Calculations on Ba₅Sr₂Ca₅ [C2/m, monoclinic] with DFT (PBEsol) yield a D(E) averaged from about 0.4 eV below to about 0.4 eV above E_F of 1.401 states/eV per atom.
With DFT (PBEsol), we obtain for a tin-for-magnesium substitution (SnMg) in Mg₂GdAg [I4/mmm, tetragonal] (1/16 substitution) (remark: doubtful) a D(E) averaged from about 0.4 eV below to about 0.4 eV above E_F of 1.153 states/eV per atom.
With HISS, we obtain for Mn substituting for Ni in MgNi2Sb [Fm-3m] (1 in 16) a D(E) averaged from about 0.4 eV below to about 0.4 eV above E_F of 0.260 states/eV per atom, a spin polarization near the Fermi level of 1.67 %, a total magnetic moment per cell of 4.538 Bohr magnetons and a largest single-site spin moment (m_max) of 4.275 Bohr magnetons.
Calculations on L11 PtCu with EV93 yield a D(E) averaged from about 0.4 eV below to about 0.4 eV above E_F of 0.529 states/eV per atom.
Calculations on FeCoPt₂O₆ [Cmmm, orthorhombic] with LDA+SOC yield a D(E) averaged from about 0.4 eV below to about 0.4 eV above E_F of 0.595 states/eV per atom, a largest single-site spin moment (m_max) of 3.646 Bohr magnetons and a highest atom-resolved orbital moment m_L in absolute value of 0.134 Bohr magnetons.
With WC, we obtain for a neutral tin-site vacancy (VSn) in CuAuSn [F-43m, cubic] (24-atom supercell) (remark: doubtful) a D(E) averaged from about 0.4 eV below to about 0.4 eV above E_F of 0.377 states/eV per atom.
With DFT (r2SCAN), we obtain for Y₄ZnC₂Bi [P-6m2, hexagonal] a D(E) averaged from about 0.4 eV below to about 0.4 eV above E_F of 0.565 states/eV per atom.
With HSE12, we obtain for AgCu₆In [P-6m2, hexagonal] a D(E) averaged from about 0.4 eV below to about 0.4 eV above E_F of 0.186 states/eV per atom.